Simulation summary

Au9Ti (C2/m) by DFT (r2SCAN) -> unscreened Drude plasma energy 3.81 eV, smallest eigenvalue of the unscreened plasma frequency tensor 3.33 eV, −Re(ε)/Im(ε) at a wavelength of 633 nm 0.50, α_s (opaque sample) 34 %, light transmittance τ_v of a 10 nm layer 18 %, width of the hyperbolic frequency range 0.00 eV
GeLa3NiS7 (P1) by DFT (r2SCAN) -> d_NN(Ge–S) 2.18 angstrom, d_NN(Ni–S) 2.24 angstrom, d_NN(La–S) 2.85 angstrom
Nb3S6Sn (P6322) by DFT (r2SCAN) -> number of electrons in occupied 5s states per Sn atom 1.9, centroid of the occupied Sn 5s PDOS (E_F = 0) -5.82 eV, number of electrons in occupied 5p states per Sn atom 1.5, number of electrons in occupied 4d states per Nb atom 4.1, number of electrons in occupied 3p states per S atom 4.4, centroid of the occupied S 3p PDOS (E_F = 0) -3.67 eV
Al2EuSi2 (P-3m1) by DFT (r2SCAN) -> silicon electric field gradient (EFG) asymmetry parameter 0.00
CuGa2Pt (P-1) by DFT (r2SCAN) -> DOS at the Fermi level 0.28 per eV per atom
CGeMgSc2 (P4/mmm) by DFT (r2SCAN) -> R(450 nm) 49 %, R(550 nm) 49 %, R(633 nm) 46 %, R(650 nm) 45 %
Ca2RhRu3Si4 (P-4m2) by DFT (r2SCAN) -> ΔH_f -0.86 eV/atom
Hf3RhZn2 (P4/mmm) by DFT (r2SCAN) -> Hf 5d partial density of states at the Fermi level per eV per Hf atom 0.48, Rh 4d partial density of states at the Fermi level per eV per Rh atom 0.43, Zn 3d partial density of states at the Fermi level per eV per Zn atom 0.009
C11H10O3 (P21) by r2SCAN+rVV10 -> number of electrons in occupied 2p states per C atom 2.7, occupied C 2p band center relative to the valence band maximum -4.86 eV, number of electrons in occupied 1s states per H atom 0.7, occupied H 1s band center relative to the valence band maximum -5.54 eV, number of electrons in occupied 2p states per O atom 4.4, occupied O 2p band center relative to the valence band maximum -3.95 eV
As2NbNi9 (P4/mmm) by DFT (r2SCAN) -> unscreened Drude plasma energy 2.59 eV, smallest eigenvalue of the unscreened plasma frequency tensor 2.08 eV, lowest-energy plasmon 17.81 eV, −Re(ε)/Im(ε) at a wavelength of 633 nm 0.11, α_s (opaque sample) 38 %, light transmittance τ_v of a 10 nm layer 18 %
Ag2F7GaMg (Imma) by DFT (r2SCAN) -> m_e* (DOS) 0.54 m_0, N_C (300 K) 1e+19 cm^-3, ΔE to next CB 3.39 eV, m_h* 37 m_0, m_dh* 23 m_0, effective density of states in the valence band at 300 K 2.8e+21 cm^-3
Ag3Zn2 (C2/m) by DFT (r2SCAN) -> Zn–Zn nearest-neighbor distance 2.70 angstrom, d_NN(Ag–Zn) 2.71 angstrom
SrMgCu10 (Pmmm) by DFT (r2SCAN) -> maximum ρλ over the transport axes 15.6 ×10⁻¹⁶ Ω m²
YMnNiGe2 (I-4m2) by DFT (r2SCAN) -> magnetisation μ_0M 0.56 T, spin polarization at E_F 1 %
Bi6Se13Sr4 (P21/m) by r2SCAN+rVV10 shifted to the HSE06 gap -> refractive index n_c at 589 nm 3.83, index of refraction for 589 nm light polarized perpendicular to the bc-plane 4.60, refractive index n_b at 589 nm 5.18
F4HNP2 (P21/c) by r2SCAN+rVV10 -> effective mass of electrons at an angle of 7° to the crystallographic c axis 1.5 m_0, m_e* along b 2.6 m_0, electron effective mass m* along a direction tilted 7° from the reciprocal axis a* 3.7 m_0